CaCoIrAs2 in #119 | r2SCAN | EFG tensor eigenvalue Vzz for Co -0.72 ×10²¹ V/m²
Cu5AuZn6 in #65 | r2SCAN | EFG tensor eigenvalue Vzz for Au 4.85 ×10²¹ V/m² | EFG asymmetry (Au) 0.47 | absolute value of the nuclear quadrupole coupling constant of gold 64.2 MHz | highest ν_NQR(Au) 33.3 MHz
Na2Hg2IrO6 in C2/m | r2SCAN | EFG tensor eigenvalue Vzz for Hg -63.9 ×10²¹ V/m² | EFG asymmetry (Hg) 0.16
AuInGa in #129 | r2SCAN | EFG tensor eigenvalue Vzz for Au 1.47 ×10²¹ V/m² | EFG asymmetry (Au) 0.00 | absolute value of the nuclear quadrupole coupling constant of gold 19.5 MHz | highest ν_NQR(Au) 9.73 MHz
AuSbP2F12 in #14 | r²SCAN+rVV10 | EFG tensor eigenvalue Vzz for Au -74.2 ×10²¹ V/m² | EFG asymmetry (Au) 0.08 | absolute value of the nuclear quadrupole coupling constant of gold 982 MHz | highest ν_NQR(Au) 491 MHz
Ba2CaRh in Immm | r²SCAN+rVV10 | EFG tensor eigenvalue Vzz for Ba -2.31 ×10²¹ V/m² | EFG asymmetry (Ba) 0.56 | absolute value of the nuclear quadrupole coupling constant of barium 13.2 MHz | highest ν_NQR(Ba) 6.94 MHz | EFG tensor eigenvalue Vzz for Ca -4.46 ×10²¹ V/m² | EFG asymmetry (Ca) 0.07
La3PtBi in #63 | r²SCAN+rVV10 | EFG tensor eigenvalue Vzz for Pt 35.3 ×10²¹ V/m² | EFG asymmetry (Pt) 0.01 | EFG asymmetry (Bi) 0.43
C8H6Cl2HgN4 in #13 | r²SCAN+rVV10 | EFG tensor eigenvalue Vzz for Hg -3.58 ×10²¹ V/m² | EFG asymmetry (Hg) 0.10 | absolute value of the nuclear quadrupole coupling constant of mercury 33.5 MHz | highest ν_NQR(Hg) 16.8 MHz
Y3Ir2PtIn2Sn in #38 | r2SCAN | EFG tensor eigenvalue Vzz for Ir 34.8 ×10²¹ V/m² | EFG asymmetry (Ir) 0.29 | absolute value of the nuclear quadrupole coupling constant of iridium 687 MHz | highest ν_NQR(Ir) 348 MHz | EFG tensor eigenvalue Vzz for Pt 13.7 ×10²¹ V/m² | EFG asymmetry (Pt) 0.30
Pt2GaSn in #62 | r2SCAN | EFG tensor eigenvalue Vzz for Pt -24.4 ×10²¹ V/m² | EFG asymmetry (Pt) 0.22
Y3Au4Si4 in #71 | r2SCAN | EFG tensor eigenvalue Vzz for Au -10.9 ×10²¹ V/m² | EFG asymmetry (Au) 0.57 | absolute value of the nuclear quadrupole coupling constant of gold 144 MHz | highest ν_NQR(Au) 75.8 MHz
Ca2PtSn3 in Cm | r2SCAN | EFG tensor eigenvalue Vzz for Pt -6.32 ×10²¹ V/m² | EFG asymmetry (Pt) 0.49
YSc2PtGa3Ge2 in #38 | r2SCAN | EFG tensor eigenvalue Vzz for Pt 1.66 ×10²¹ V/m² | EFG asymmetry (Pt) 0.81
PtInGa2 in #63 | r2SCAN | EFG tensor eigenvalue Vzz for Pt -9.71 ×10²¹ V/m² | EFG asymmetry (Pt) 0.88
BaSrAl in Cmcm | r2SCAN | EFG tensor eigenvalue Vzz for Ba 5.53 ×10²¹ V/m² | EFG asymmetry (Ba) 0.72 | absolute value of the nuclear quadrupole coupling constant of barium 31.6 MHz | highest ν_NQR(Ba) 17.1 MHz | EFG tensor eigenvalue Vzz for Sr -2.24 ×10²¹ V/m² | EFG asymmetry (Sr) 0.06
IrPt3B2 in C2/m | r2SCAN | EFG tensor eigenvalue Vzz for Ir -18.7 ×10²¹ V/m² | EFG asymmetry (Ir) 0.01 | absolute value of the nuclear quadrupole coupling constant of iridium 369 MHz | highest ν_NQR(Ir) 184 MHz